Computed values

Crystal & Symmetry & System & Theory & Remark & Result \\
\hline
orthorhombic Mo$_{2}$STe$_{3}$ & No. 31 & - & GW (G0W0@HSE06) & - & theoretical direct gap E$_{g}$,dir 1.272 eV \\
hexagonal Ti$_{6}$FeIn$_{2}$ & No. 189 & neutral antisite Fe on the In sublattice, 27-atom cell, μ$_{i}$ = μ$_{i}$(pure element) & HSE & doubtful: it includes the strain energy of another functional's geometry & E$_{form}$ 2.1 eV \\
IrPd3Ni4Si8 & Cm & neutral C interstitial, 32-atom cell, from the pure elements & AM05 & doubtful: it includes the strain energy of another functional's geometry & E$_{form}$ 2.5 eV \\
Bi2O2S & Pnnm & (001) surface, 5.7 Å film & r²SCAN & - & electron affinity (EA) 4.6 eV \\
tetragonal Nb$_{3}$Cu & No. 129 & neutral antisite Cu on the Nb sublattice (next to 1 Cu and 13 Nb), periodic cell with 32 atoms & GGA-PBEsol & - & N(E) within ~0.4 eV of E$_{F}$ 0.809 states/eV per atom \\
orthorhombic YRhPt & No. 74 & neutral Rh-site vacancy, periodic cell with 36 atoms & r²SCAN & - & N(E) within ~0.4 eV of E$_{F}$ 0.700 states/eV per atom \\
rhombohedral Ca$_{2}$Pd$_{3}$Au & No. 166 & neutral antisite Au on the Pd sublattice, periodic cell with 24 atoms & HSEsol & - & N(E) within ~0.4 eV of E$_{F}$ 0.302 states/eV per atom \\
tetragonal Rh$_{8}$Pt & No. 139 & (110) face, 11.4 Å thick layer & GGA-PBEsol & - & N(E) within ~0.2 eV of E$_{F}$ 1.482 states/eV per atom \\
trigonal LaCuIn & No. 157 & substitutional Pb on the In site, 1-in-9 replacement & r²SCAN & - & substitutional energy 0.1 eV \\
cubic ZrNi$_{4}$Cu & No. 216 & neutral antisite Cu on the Zr sublattice, 24-atom cell, μ$_{i}$ = μ$_{i}$(pure element) & HSE & doubtful: it includes the strain energy of another functional's geometry & E$_{form}$ 4.2 eV \\
rhombohedral Mg$_{3}$Y$_{4}$Bi & No. 166 & (10$\bar{1}$0) face, 7.7 Å thick layer & WC & - & N(E) within ~0.2 eV of E$_{F}$ 1.154 states/eV per atom \\
tetragonal Sr$_{2}$MgPd$_{4}$Sb$_{3}$ & No. 115 & - & HISS & doubtful: the cell is unstable against strain in DFT & elastic stiffness constant C$_{44}$ 20.79 GPa; Poisson's ratio ν$_{H}$ in the Hill approximation 0.364 \\